Task: estimate the HSE06 hybrid DFT result for Sn on Ti's site in tetragonal PbTiO3 (P4mm) (remark: this charge state isn't settled).
Answer: minimum Sn–O interatomic distance in charge state +2 1.99 angstrom and off-center displacement of Sn (charge state +2) 0.18 angstrom